DFT results

formula, system, functional, remark, result
zinc-blende AlP, "zirconium-for-aluminum substitution (Zr_Al), q = +1, defect density 1×10²⁰ cm⁻³, without phonon-carrier scattering", HSE06 (partly with r2SCAN force constants) + T-matrix and Boltzmann transport, "the same calculation in r2SCAN missed its lab check on dopants that give free carriers; from a small supercell, whose images affect the defect strongly", "κL (300 K, defect mass perturbation only) 53.5 W/m-K"
OH-terminated amorphous HfO2 (6.7 OH nm⁻²), "methanesulfonic acid adsorbed, 1.19 nm² supercell", transition-state theory on ωB97M-V//r2SCAN+rVV10, not checked against measurements; one patch of a glass that a learned potential made, Arrhenius activation energy of molecular desorption at 250 °C 1.15 eV; log10(k_des/s⁻¹) for molecular desorption at 150 °C 4.1; log10(k_des/s⁻¹) for molecular desorption at 250 °C 6.7; log10(k_des/s⁻¹) for molecular desorption at 350 °C 8.5; log10(k_des/s⁻¹) for molecular desorption at 450 °C 9.8
a regular O atom near the interface of amorphous HfO2 on amorphous InGaZnO4, "3.3 Å into the amorphous HfO2 from interface 2, total charge +1, reaction: O-H → H on another O, sought towards the channel's middle", r²SCAN, one path at one site in one model; the reactants have a lower arrangement; not checked against measurements, activation barrier in the forward direction 0.09 eV
gas-phase dissociative ionization e⁻ + YCl2(OEt) → YCl(OEt) + Cl⁺ + 2 e⁻, -, B2GP-PLYP-D3(BJ)//ωB97X-D3(BJ), not checked against measurements, thermochemical reaction threshold ΔE(0 K) 18.12 eV